Formula; Symmetry; System; Theory; Remark; Result; measured
L11 CoPt; R-3m; -; LDA; -; net magnetic moment μ 1.04 μB/atom; CoPt (L1_0, P4/mmm): saturation moment per atom 0.95 μB (sample only partially ordered, neutron diffraction)
hexagonal Nb3AlC2; P63/mmc; -; rSCAN; -; mean density of states in a window of roughly ±0.4 eV centred on EF 0.270 states/eV per atom; -
zinc-blende SiGe; F-43m; at 1 GPa; LDA; -; calculated bandgap 0.42 eV; Si0.5Ge0.5 (alloy, amorphous): optical gap 1.45 eV (film, hydrogenated a-Si,Ge:H, about 50 at.% Ge, glow discharge, Tauc plot)
Cd6HgTe7; R3m; -; PET-OMAD-S (machine-learned potential); -; enthalpy of formation -0.34 eV/atom; -
LiCuIn2Se4; I-4; -3.6% biaxial strain in the (001) plane; LDA; -; mean atomic volume 23.6 Å³ per atom; -
trigonal ordered Sn0.25Si1.75GeC; P3m1; +1.6% biaxial strain in the (0001) plane; PBEsol; -; "mean density of states in a window of roughly ±0.4 eV centred on EF 0.120 states/eV per atom; energy difference ΔE with respect to the unstrained lattice 4.938 meV atom⁻¹; average in-plane stress (tensile positive) 3.317 GPa"; -
tetragonal ordered In0.5Ga0.25Al0.25Sb; P-42m; -; AM05; -; enthalpy of formation -0.11 eV/atom; -
trigonal Ti2ZrVSe8; P-3m1; -; rVV10; -; "crystallographic density Dx 5.250 g/cm^3; average nearest-neighbor distance 2.609 angstrom; lattice constant a 3.620 angstrom; length of lattice vector c 24.24 angstrom; mean Ti-site bond distance (CN = 6) 2.592 angstrom"; -
monoclinic SnWO5; Pm; -; SevenNet-0 (machine-learned potential); -; "GH 52.52 GPa; VRH Young's modulus 135.1 GPa"; -
monoclinic Mn2W2O7; C2/m; -; PBE+U; -; net magnetic moment μ 0.00 μB/atom; -
SrIn2Al2; Imm2; -; SevenNet-l3i5 (machine-learned potential); without LO-TO splitting; highest phonon wavenumber at q = 0 (without LO–TO splitting) 273 1/cm; -
trigonal LaLuSc2O6; P-3m1; -; PBE; doubtful: it includes the strain energy of another functional's geometry; enthalpy of formation -3.51 eV/atom; -